Computed values

Hf₃P (space group P4₂/n) by r2SCAN meta-GGA → net moment 0.00 μB/atom
InHg₂CuS₄ (space group Pmn2₁) by r2SCAN+rVV10 → density 6.34 g/cm³, energy above competing phases 20 meV/atom, cohesive energy 2.99 eV/atom
lanthanum stannate (La₂Sn₂O₇) (space group P2₁/c) by r2SCAN+rVV10 → density 6.44 g/cm³, energy above competing phases 205 meV/atom, cohesive energy 5.89 eV/atom
Bi₃LuO₆ (space group R3̄), substitutional Li on the Bi site by the study of a defect (r2SCAN, against HSE06's band edges) → defect's formation energy in mid-gap, under the growth that favours it -0.35 eV
TaLaNaKO₅ (space group P4/nmm) by r2SCAN meta-GGA → energy of formation -3.00 eV/atom
CsCl-type GaRh, (110) facet by the study of adsorption in the RPA (on RPBE's orbitals and structures) → energy of CO on one atom less that at its best other site, in the RPA -0.47 eV
Cu2Mo3Se4 (space group P-1) by r2SCAN meta-GGA → net moment 0.00 μB/atom
In₃Rh₄Sc (space group I4/mmm) by DFT-LDA → net moment 0.00 μB/atom
Fe4Ni3 (space group P-1) by r2SCAN meta-GGA → largest atomic moment 2.93 μB, magnetisation 1.97 T, size of the spin polarisation at Fermi level 60 %, lead of parallel spins over the best other order 53 meV per magnetic atom
Ba₆Ge₂O (space group P2₁/c), interstitial Au by the study of a defect (r2SCAN, against HSE06's band edges) → defect's formation energy in mid-gap, under the growth that favours it 0.80 eV, interstitial's formation energy in mid-gap, from its element -0.94 eV
MoWB (space group Fmmm), (111) facet by r2SCAN meta-GGA → surface energy 3.27 J/m2
Zn₂OSe (space group I4̄2d) by r2SCAN meta-GGA → energy of formation -1.14 eV/atom